Computed values

1. SrH2S2, sheet: r²SCAN+rVV10 conduction band minimum below the vacuum level 0.98 eV
2. HISeZr, 2D sheet, 2L, θ = 180°, Se atop I: vdW-DF-cx (remark: doubtful) conduction band minimum below the vacuum level 2.67 eV
3. HfSSe, 2D sheet: PBEsol conduction band minimum below the vacuum level 5.12 eV
4. At₂Pb, 2D sheet, bilayer, 0° twist, At atop Pb: HISS+SOC conduction band minimum below the vacuum level 4.45 eV
5. FI₂La, 2D sheet: r²SCAN+D3(BJ) conduction band minimum below the vacuum level 3.67 eV
6. CaTlSCl, sheet, two layers, turned 180°, Tl over S: HSE12s (remark: doubtful) conduction band minimum below the vacuum level 6.21 eV
7. Ag2BrI, sheet: r²SCAN+D3(BJ) (remark: doubtful) conduction band minimum below the vacuum level 4.23 eV
8. STeW, 2D sheet, bilayer, 0° twist, S atop W: HSE06@PBE (remark: doubtful) conduction band minimum below the vacuum level 2.72 eV
9. cadmium dibromide (CdBr₂), 2D sheet, 2L, θ = 180°, Br atop Cd: HSE06@PBE conduction band minimum below the vacuum level 3.80 eV
10. BSe, sheet, two layers, parallel, Se over B: HISS conduction band minimum below the vacuum level 2.64 eV
11. Ca₂In₂S₅, 2D sheet, bilayer, 0° twist, S atop S: r²SCAN+D3(BJ) conduction band minimum below the vacuum level 4.62 eV
12. PbSeTeZn, 2D sheet, 2L, θ = 180°, Se atop Te: HISS (remark: doubtful) conduction band minimum below the vacuum level 4.31 eV